DFT (PBE) gives MoS<sub>3</sub>SeSn (P3m1) (remark: doubtful: it includes the strain energy of another functional's geometry) a formation energy of -0.33 eV per atom. DFT (PBE) predicts that LiMgP (Pnma) has a lowest optical phonon at the zone centre (negative if imaginary) of 114.6 cm⁻¹. TASK gives TiZr2SiO8 (Cmm2) a hole mass (harmonic mean over directions) of 2.234 m_e. DFT (PBE) gives Au<sub>3</sub>Bi<sub>3</sub>In<sub>2</sub>Sn (P3m1) a density of states within about 0.2 eV of the Fermi level of 0.430 states/eV per atom. GFN1-xTB (tight binding) gives Sn3Si7 (I-4m2) (-1.5% uniaxial strain along [001]) an energy relative to the unstrained cell of 1.069 meV/atom and a uniaxial stress, positive in tension of -0.921 GPa. DFT (PBEsol) gives Co<sub>2</sub>Ni<sub>2</sub>Pd (R-3m) (P = 5 GPa) a change in volume of -2.144 %. PBE+D3(BJ) gives PtS<sub>4</sub>Ta (P2/m) (P = 3 GPa) a longest distance from Ta to its first shell of neighbours of 2.468 Å and a change in volume of -6.011 %. When CdS (sphalerite, F-43m) at ambient pressure is measured, the band gap is 2.42 eV (298 K). GW (G0W0 from PBE) gives zinc-blende CdS (P = 6 GPa) a theoretical band gap of 2.36 eV. DFT (LDA) gives ordered Sn<sub>0.25</sub>Ge<sub>0.25</sub>Si<sub>0.5</sub>N (I-4) a volume of 12.3 Å³ per atom. PBE+D3(BJ) predicts that ordered GaTe<sub>0.25</sub>Se<sub>0.5</sub>S<sub>0.25</sub> (P3m1) has a lattice constant a of 3.816 Å, a lattice constant c of 15.99 Å, a density of 4.911 g/cm³, a mean distance to the nearest neighbour of 2.472 Å, a shortest distance from Ga to its first shell of neighbours of 2.420 Å and a longest distance from Ga to its first shell of neighbours of 2.611 Å. DFT (PBE) gives RbLaIrO4 (I4mm) (+2% biaxial strain in the (100) plane) a density of states within about 0.2 eV of the Fermi level of 0.374 states/eV per atom, an energy relative to the unstrained cell of 1.487 meV/atom and a mean in-plane stress, positive in tension of 2.885 GPa. DFT (r2SCAN) gives ordered Ge<sub>0.3125</sub>Si<sub>0.6875</sub> (Pm) (+1% equibiaxial strain in (001), other strain components zero) a mean distance to the nearest neighbour of 2.383 Å, a shortest distance from Ge to its first shell of neighbours of 2.391 Å and a longest distance from Ge to its first shell of neighbours of 2.444 Å. DFT (PBE) gives BGaNP (P3m1) a theoretical band gap of 0.43 eV. DFT (LDA) predicts that P<sub>3</sub>TaZr<sub>2</sub> (I4/mmm) has a density of states within about 0.2 eV of the Fermi level of 0.524 states/eV per atom. DFT (LDA) predicts that O<sub>6</sub>Pb<sub>2</sub>SnTi (Pmm2) has a hole mass (harmonic mean over directions) of 0.531 m_e. DFT (PBE) predicts that CsNaTe (P4/nmm) has a formation energy of -0.73 eV per atom.